We ran r2SCAN+rVV10 on CaMoO3 [Pnma] and found that its heat of formation is -2.67 eV atom⁻¹. When CaMoO3 (Pnma) is measured, the formation enthalpy is -299.4 kcal/mol (298 K).
When Co₃Sb₄ [C2/m] is calculated with r2SCAN+rVV10 (remark: the magnetic order is undecided), the magnetization M is 0.03 μB/atom.
When As₂CdSn₂ [P4/mmm] is calculated with r2SCAN+rVV10, the magnetization M is 0.00 μB/atom.
We ran r2SCAN+U on GaNiO₃ [Ibca] and found that its volume is 9.7 A^3/atom.
When CCrMn₂Si [Cmcm] (double counting: fixed, bands: r2scan, kelvin: 600) is calculated with r2SCAN+DMFT at 600 K with a fixed double counting, the relative DMFT spectral weight of the magnetic ions at the poorer gap edge (taken as 0 for no gap or a gap set by a wide band) is 0.00 %.
We ran DFT (r2SCAN) on MgNpO₆Ru [P2₁] and found that its magnetization M is 0.00 μB/atom.
We ran DFT (r2SCAN) on BCo₆Pd₂ [P4/mmm] and found that its heat of formation is 0.11 eV atom⁻¹.
When YFeCo4 [F-43m] is calculated with revTPSS, the maximum local magnetic moment is 3.03 μB, the μ_0M_s is 1.28 T, the magnitude of the spin polarization at the Fermi level is 75 % and the E(lowest non-FM order) − E(FM) is 89 meV per magnetic atom.
We ran DFT (r2SCAN) on C7HN [Pnma] and found that its shear modulus μ is 30 GPa and its Young's modulus E is 76 GPa.
We ran DFT (r2SCAN) on the (010) surface of Al₅Fe₆Ga [Cmmm] and found that its surface energy is 1.81 J/m^2.
We ran LAK on Al₃Rb₃Si₂₀ [Pm3̄n] and found that its crystal density is 2.59 g/cm³ and its ΔE vs. competing phases is -13 meV atom⁻¹.
When CrCu₄Se₅ [P3̄m1] is calculated with r2SCAN+rVV10, the crystal density is 5.84 g/cm³, the ΔE vs. competing phases is 58 meV atom⁻¹, the atomization energy per atom is 3.69 eV atom⁻¹ and the density of states at the Fermi level is 0.59 per eV per atom.
We ran r2SCAN+U on BaCoInO₄ [C2/c] and found that its maximum local magnetic moment is 2.79 μB, its μ_0M_s is 0.00 T and its E(lowest non-FM order) − E(FM) is -45.8 meV per magnetic atom.
When LiTi3CN3 [Pm-3m] is calculated with DFT (r2SCAN), the B_0 is 258 GPa.
We ran r2SCAN+U+rVV10 on MnO₆SnV [P2₁] and found that its heat of formation is -2.11 eV atom⁻¹.
We ran DFT (r2SCAN) on B₃Y₄ [P3̄m1] and found that its crystal density is 4.83 g/cm³, its ΔE vs. competing phases is 54 meV atom⁻¹, its atomization energy per atom is 5.36 eV atom⁻¹ and its density of states at the Fermi level is 0.39 per eV per atom.